{"formula": "Ta at the Σ13 symmetric tilt grain boundary of bcc Mo with boundary plane (510) and tilt axis [001]", "case": "A = 0.76 nm² per solute", "xc": "RPBE", "remark": "the same calculation in r2SCAN missed its lab check", "segregation energy at the preferred site with respect to the substitutional position in bulk Mo (negative = exothermic) [eV]": -0.35}